compound & case & functional & remark & result \\
\hline
initially bare Si(100), with buckled dimers (p(2×2)), after adding 13.5 F per nm² & one impact of a neutral 25 eV He atom, incident along the normal, on a line that passes 0.72 Å from F 1.0 Å above the top and 1.81 Å from Si 0.2 Å below the top, slab at 0 K, depths below the host's highest atom, negative above it & r²SCAN molecular dynamics & one trajectory, not a mean & depth of the incident particle at 12.9 fs -0.48 Å; depth of the incident particle at 15.1 fs -0.25 Å; depth of the incident particle at 24 fs 0.34 Å; depth of the incident particle at 25.1 fs 0.43 Å; depth of the incident particle at 43.9 fs 0.66 Å; depth of the incident particle at 58.9 fs -1.48 Å \\
α-cristobalite SiO2(101) with 4.9 single silanols per nm² & one impact of a neutral 50 eV Ar atom, incident along the normal, on a line that passes 0.60 Å from H 0.1 Å above the top and 1.31 Å from O 0.3 Å below the top, slab at 0 K, depths below the host's highest atom, negative above it & r²SCAN molecular dynamics & the slab is thin for this impact; one trajectory, not a mean & depth of the incident particle at 28.9 fs 0.87 Å; depth of the incident particle at 34.8 fs 1.48 Å; depth of the incident particle at 53.6 fs 3.22 Å; depth of the incident particle at 74.9 fs 4.85 Å; depth of the incident particle at 167.1 fs 4.31 Å; depth of the incident particle at 272 fs 3.75 Å \\
bare monoclinic HfO2(-111) & one impact of a neutral 50 eV Ar atom, incident at 30° from the normal, on a line that passes 0.55 Å from Hf 1.2 Å below the top and 1.68 Å from O 0.6 Å below the top, slab at 0 K, depths below the host's highest atom, negative above it & r²SCAN molecular dynamics & one trajectory, not a mean & depth of the incident particle at 0.8 fs -2.73 Å; depth of the incident particle at 5 fs -2.16 Å; depth of the incident particle at 9.2 fs -1.60 Å; depth of the incident particle at 13.4 fs -1.04 Å; depth of the incident particle at 17.7 fs -0.49 Å; depth of the incident particle at 22.9 fs -0.05 Å \\
bare W(110) & one impact of a neutral 5 eV Cl atom, incident along the normal, on a line that passes 0.87 Å from W at the top and 0.84 Å from W 2.1 Å below the top, slab at 0 K, depths below the host's highest atom, negative above it & r²SCAN molecular dynamics & one trajectory, not a mean & depth of the incident particle at 57.5 fs -1.78 Å; depth of the incident particle at 68.4 fs -2.10 Å; depth of the incident particle at 193.3 fs -2.20 Å; depth of the incident particle at 318.4 fs -3.09 Å; depth of the incident particle at 466.5 fs -3.61 Å; depth of the incident particle at 699.8 fs -3.52 Å \\
initially bare TiN(100), after adding 8.4 O per nm² & one impact of a neutral 25 eV Ar atom, incident along the normal, on a line that passes 1.91 Å from O 0.2 Å above the top and 0.89 Å from N 2.0 Å below the top, slab at 0 K, depths below the host's highest atom, negative above it & r²SCAN molecular dynamics & one trajectory, not a mean & depth of the incident particle at 39.2 fs 0.87 Å; depth of the incident particle at 129 fs 0.25 Å; depth of the incident particle at 208.9 fs -1.03 Å; depth of the incident particle at 258.9 fs -2.06 Å; depth of the incident particle at 334.5 fs -3.73 Å \\